Compound; Space group; Case; Functional; Remark; Result
GaSb; -; Cuᵢ; r²SCAN+rVV10 with HSE06 band edges; "an unsure finite-size correction; a lower state may be missing; the guest may have taken a host atom's site; spin-orbit coupling matters here, and is left out; less sure for a partly filled d or f shell"; "(1+/1-) thermodynamic transition level above the valence band edge 0.62 eV; (1+/1-) thermodynamic transition level below the conduction band edge 0.25 eV"
4H-SiC; P63mc; Al on Si's site next to interstitial H, in its lowest form at each charge; HSE06; "the pair may not be bound; not checked against measurements"; "(0/2-) thermodynamic transition level above the valence band edge 2.58 eV; pressure derivative of the (0/-2) level position above the valence-band maximum 1 meV/GPa; pressure coefficient of the energy separation from the (0/-2) level up to the CBM 1 meV/GPa"
orthorhombic Si₂CN₄; Aea2; Al_C; r²SCAN with HSE06 band edges; "the host's gap may be too narrow; this method missed its lab check"; "(1+/0) thermodynamic transition level above the valence band edge 1.33 eV; (1+/0) thermodynamic transition level below the conduction band edge 4.44 eV; (0/1-) thermodynamic transition level above the valence band edge 2.37 eV; (0/1-) thermodynamic transition level below the conduction band edge 3.41 eV"
substitutional defect Y_S in an unsupported 2H-MoS₂ sheet one monolayer thick; -; -; r²SCAN+rVV10; such values missed their lab check; "(1+/0) thermodynamic transition level above the valence band edge 0.43 eV; (1+/0) thermodynamic transition level below the conduction band edge 1.34 eV; defect level ε(+1/0) with respect to the vacuum level -5.73 eV; (0/1-) thermodynamic transition level above the valence band edge 1.49 eV; (0/1-) thermodynamic transition level below the conduction band edge 0.28 eV; defect level ε(0/-1) with respect to the vacuum level -4.67 eV"
Ge_ads on free-standing monolayer puckered GeSe; -; -; r²SCAN+rVV10; "an unsure charge correction; such values missed their lab check"; "(1-/2-) thermodynamic transition level above the valence band edge 1.77 eV; (1-/2-) thermodynamic transition level below the conduction band edge -0.17 eV; defect level ε(-1/-2) with respect to the vacuum level -3.22 eV"
A-La₂O₃; -; Znᵢ; r²SCAN with HSE06 band edges; "a lower state may be missing; r2SCAN misplaces the host's 4f levels; the host's gap may be too narrow"; "(2+/0) thermodynamic transition level above the valence band edge 3.54 eV; (2+/0) thermodynamic transition level below the conduction band edge 1.74 eV; (0/3-) thermodynamic transition level above the valence band edge 4.67 eV; (0/3-) thermodynamic transition level below the conduction band edge 0.61 eV"
vacancy of Pt beside a vacancy of Se in free-standing monolayer 1T-PtSe2; -; -; r²SCAN+rVV10; such values missed their lab check; "(1+/0) thermodynamic transition level above the valence band edge 0.23 eV; (1+/0) thermodynamic transition level below the conduction band edge 1.35 eV; defect level ε(+1/0) with respect to the vacuum level -5.72 eV; (0/1-) thermodynamic transition level above the valence band edge 1.30 eV; (0/1-) thermodynamic transition level below the conduction band edge 0.28 eV; defect level ε(0/-1) with respect to the vacuum level -4.65 eV"
monoclinic ordered Hf₀.₅Zr₀.₅O₂; P2₁; C_Zr, an ordered alloy; G0W0@r²SCAN + r²SCAN relaxation energies; "the host's gap may be too narrow; not converged with the cell's size; not checked against measurements"; (2-/3-) thermodynamic transition level above the valence band edge 5.31 eV
GaN; -; Ti_Ga, net spin 0 μB at charge +1 and 1 μB at charge 0; r2SCAN; "one charge would lose its carrier to a band; this method missed its lab check"; "(1+/0) thermodynamic transition level above the valence band edge 2.66 eV; (1+/0) thermodynamic transition level below the conduction band edge -0.30 eV"
bixbyite In₂O₃; -; Al_In, on the In site with 6 O neighbours at a mean 2.19 Å, net spin 1 μB at charge +1 and 0 μB at charge 0, in a metastable form at charge 0; HISS; this method missed its lab check; "(1+/0) thermodynamic transition level above the valence band edge 1.02 eV; (1+/0) thermodynamic transition level below the conduction band edge 2.52 eV"
Mo monovacancy in a freestanding 2H-phase MoSe₂ monolayer; -; -; r²SCAN+rVV10; such values missed their lab check; "(1+/0) thermodynamic transition level above the valence band edge 0.05 eV; (1+/0) thermodynamic transition level below the conduction band edge 1.52 eV; defect level ε(+1/0) with respect to the vacuum level -5.53 eV; (0/1-) thermodynamic transition level above the valence band edge 0.83 eV; (0/1-) thermodynamic transition level below the conduction band edge 0.74 eV; defect level ε(0/-1) with respect to the vacuum level -4.75 eV"
CaF2; Fm-3m; interstitial Ni; r²SCAN with HSE06 band edges; "a lower state may be missing; less sure for a partly filled d or f shell; a charge may not be stable; the host's gap may be too narrow; the guest may have taken a host atom's site"; "(0/1-) thermodynamic transition level above the valence band edge 8.08 eV; (0/1-) thermodynamic transition level below the conduction band edge 1.37 eV; (1-/2-) thermodynamic transition level above the valence band edge 8.23 eV; (1-/2-) thermodynamic transition level below the conduction band edge 1.21 eV"